Computed values

[AMSET without the carriers' screening of phonons (r2SCAN's bands fitted to HSE06's, with spin-orbit coupling)] CdAlSbS [No. 31], temperature: 300, bands: hse06, carriers: holes, doping: 19: S (AMSET, p = 10¹⁹ cm⁻³, T = 300 K) = 271 μV/K, AMSET power factor S²σ at optimal hole doping at 300 K = 9.8 μW/(cm K²), (S²σ)_max for hole doping along the highest-PF axis (AMSET, T = 300 K) = 24.2 μW/(cm K²), p-type power factor anisotropy at 300 K (AMSET, best-axis peak over worst-axis value at the same doping) = 649.9, maximum p-type thermoelectric figure of merit at 300 K (assumed κL) = 0.26
[AMSET without the carriers' screening of phonons (r2SCAN's bands fitted to HSE06's, with spin-orbit coupling)] Nb2Te9 [No. 2], temperature: 300, bands: hse06, carriers: holes, doping: 19: S (AMSET, p = 10¹⁹ cm⁻³, T = 300 K) = 385 μV/K, AMSET power factor S²σ at optimal hole doping at 300 K = 3.5 μW/(cm K²), (S²σ)_max for hole doping along the highest-PF axis (AMSET, T = 300 K) = 5.3 μW/(cm K²), p-type power factor anisotropy at 300 K (AMSET, best-axis peak over worst-axis value at the same doping) = 2.4, maximum p-type thermoelectric figure of merit at 300 K (assumed κL) = 0.10
[AMSET without the carriers' screening of phonons (r2SCAN's bands fitted to HSE06's, with spin-orbit coupling)] Ag2BeGeO4 [No. 7], temperature: 300, bands: hse06, carriers: holes, doping: 19: S (AMSET, p = 10¹⁹ cm⁻³, T = 300 K) = 552 μV/K, AMSET power factor S²σ at optimal hole doping at 300 K = 2.7 μW/(cm K²), (S²σ)_max for hole doping along the highest-PF axis (AMSET, T = 300 K) = 5.1 μW/(cm K²), p-type power factor anisotropy at 300 K (AMSET, best-axis peak over worst-axis value at the same doping) = 4.2, maximum p-type thermoelectric figure of merit at 300 K (assumed κL) = 0.08
[AMSET without the carriers' screening of phonons (r2SCAN's bands fitted to HSE06's, with spin-orbit coupling)] NaInSn2 [No. 19]: S (AMSET, p = 10¹⁹ cm⁻³, T = 300 K) = 297 μV/K, 1/τ_POP (holes, pure crystal, 300 K) = 16.4 per ps, ratio of POP to total scattering rate for holes in the pristine crystal at T = 300 K = 89 %, p-type conductivity at p = 10¹⁹ cm⁻³ and 300 K (AMSET) = 247 S/cm
[AMSET without the carriers' screening of phonons (r2SCAN's bands fitted to HSE06's, with spin-orbit coupling)] SnSi2Te6 [No. 15], temperature: 300, bands: hse06, carriers: holes, doping: 19: S (AMSET, p = 10¹⁹ cm⁻³, T = 300 K) = 192 μV/K, AMSET power factor S²σ at optimal hole doping at 300 K = 4.0 μW/(cm K²), (S²σ)_max for hole doping along the highest-PF axis (AMSET, T = 300 K) = 5.8 μW/(cm K²), p-type power factor anisotropy at 300 K (AMSET, best-axis peak over worst-axis value at the same doping) = 2.0, maximum p-type thermoelectric figure of merit at 300 K (assumed κL) = 0.11
[AMSET (r2SCAN's bands fitted to HSE06's, with spin-orbit coupling)] BeGeP2 [No. 122], temperature: 300, bands: hse06, carriers: holes, doping: 19: S (AMSET, p = 10¹⁹ cm⁻³, T = 300 K) = 308 μV/K, AMSET power factor S²σ at optimal hole doping at 300 K = 41.8 μW/(cm K²), (S²σ)_max for hole doping along the highest-PF axis (AMSET, T = 300 K) = 43.0 μW/(cm K²), p-type power factor anisotropy at 300 K (AMSET, best-axis peak over worst-axis value at the same doping) = 1.0, maximum p-type thermoelectric figure of merit at 300 K (assumed κL) = 0.67
[AMSET without the carriers' screening of phonons (r2SCAN's bands fitted to HSE06's, with spin-orbit coupling)] AgInTeSe [No. 9], temperature: 300, bands: hse06, carriers: holes, doping: 19: S (AMSET, p = 10¹⁹ cm⁻³, T = 300 K) = 224 μV/K, AMSET power factor S²σ at optimal hole doping at 300 K = 7.6 μW/(cm K²), (S²σ)_max for hole doping along the highest-PF axis (AMSET, T = 300 K) = 7.7 μW/(cm K²), p-type power factor anisotropy at 300 K (AMSET, best-axis peak over worst-axis value at the same doping) = 1.0, maximum p-type thermoelectric figure of merit at 300 K (assumed κL) = 0.16
[AMSET (r2SCAN's bands fitted to HSE06's, with spin-orbit coupling)] Sc2SeS2 [C2/m], temperature: 300, bands: hse06, carriers: holes, doping: 19: S (AMSET, p = 10¹⁹ cm⁻³, T = 300 K) = 166 μV/K, AMSET power factor S²σ at optimal hole doping at 300 K = 5.7 μW/(cm K²), (S²σ)_max for hole doping along the highest-PF axis (AMSET, T = 300 K) = 8.5 μW/(cm K²), p-type power factor anisotropy at 300 K (AMSET, best-axis peak over worst-axis value at the same doping) = 2.2, maximum p-type thermoelectric figure of merit at 300 K (assumed κL) = 0.14
[AMSET without the carriers' screening of phonons (r2SCAN's bands fitted to HSE06's, with spin-orbit coupling)] CdGaSbS [No. 31], temperature: 300, bands: hse06, carriers: holes, doping: 19: S (AMSET, p = 10¹⁹ cm⁻³, T = 300 K) = 253 μV/K